Computed values

SnHgAgCuSe2Te2 (C2, monoclinic) by SOGGA → volume 28.0 Å³/atom
SrNiSiN (P4/nmm) by PBEsol (remark: without LO-TO splitting) → highest zone-center phonon 913 cm-1
SnGeBi2Te5 (R3m, rhombohedral), under uniaxial strain of +2.4% in the [1-100] direction, other dimensions fixed by r2SCAN+rVV10 → lowest optical phonon at the zone centre (negative if imaginary) 22.41 cm⁻¹
Ti4BN3 (Pm-3m, cubic) by PBEsol (remark: without LO-TO splitting) → highest zone-center phonon 672 cm-1
Ni6Ge2Si (P-62m, hexagonal), +2% (0001) biaxial strain, out-of-plane dimension fixed by PBEsol → resistivity from phonons at 300 K (in the basal plane) 20.77 μΩ cm, resistivity from phonons at 300 K (along c) 14.56 μΩ cm, electron-phonon coupling constant λ 0.246, electrons' mean free path at 300 K 9.320 nm
RaS2 (C2/c) by optB86b-vdW (remark: doubtful) → electron effective mass 0.52 m_e
SnNi4Gd (Cmmm, orthorhombic) by PBEsol → magnetic moment 1.18 μB/atom
Ba2Cu2MnO2Se2 (I4/mmm) by PBEsol (remark: without LO-TO splitting) → highest zone-center phonon 412 cm-1
Ge4F4I3Br (Cm, monoclinic) by r2SCAN+rVV10 → lattice constant a 8.598 Å, lattice constant b 8.016 Å, lattice constant c 9.598 Å, density 4.643 g/cm³, mean distance to the nearest neighbour 2.161 Å, β of the conventional cell 116.6 °
ordered Cs0.5Rb0.5SbS0.5Te1.5 (P1, triclinic) by PBEsol → hole mass (harmonic mean over directions) 1.446 m_e, shear modulus (Hill average) 5.01 GPa, Young's modulus (Hill average) 13.02 GPa, highest zone-centre vibration of the computed cell 334.4 cm⁻¹, energy of mixing from Rb2Sb2STe3 and Cs2Sb2STe3 in the P1 structure -0.088 meV/atom, Poisson's ratio (Hill average) 0.298
GaMgAsO (Pca21, orthorhombic) by LDA → volume 16.3 Å³/atom
Li2LaBiSeS3 (Pm) by r2SCAN → hole mass (harmonic mean over directions) 0.446 m_e, highest zone-centre vibration of the computed cell 279.1 cm⁻¹, energy of mixing from Li2LaBiSe4 and Li2LaBiS4 in the P2/m structure 7.566 meV/atom